DFT results

At the r²SCAN level, GaEuBO4 [P63] shows a calculated minimum direct band gap of 0.20 eV. At the r²SCAN level, ZrCa2Te4 [Cmmm] shows a V/N of 34.9 A^3/atom. At the r²SCAN level, Pb5Hg2Rh3Cs2 [P6/mmm] shows a V/N of 31.8 A^3/atom. At the r²SCAN level, CoScB2 [Pnma] shows a V/N of 10.0 A^3/atom. Experiment gives Gd2Cl3 (Cm) a density of 5.21 g/cm³ (single crystal, X-ray density, X-ray diffraction). At the GGA-PBE level, Gd2Cl3 [C2/m] shows a crystal density of 4.89 g/cc, an energy above the convex hull of competing phases of -28 meV/atom and a cohesive energy per atom of 4.22 eV per atom. According to r²SCAN, Bi2Ir [P-31m] has a ΔEf of 0.04 eV per atom. At the GGA-PBE level, Sb2O6S [P21212] shows a net magnetic moment μ of 0.00 Bohr magnetons per atom. According to r2SCAN+U, VBrCl2 [P-1] has a V/N of 26.2 A^3/atom. At the GGA-PBE level, FeScB2O6 [R-3] shows a ΔEf of -2.38 eV per atom. According to r2SCAN+U, PdMnF4 [I-4m2] has a net magnetic moment μ of 0.00 Bohr magnetons per atom. At the r2SCAN+U level, FeNiKF6 [P312] shows a ΔEf of -2.65 eV per atom. According to r²SCAN, Al2BaO4 [R-3] has a net magnetic moment μ of 0.00 Bohr magnetons per atom.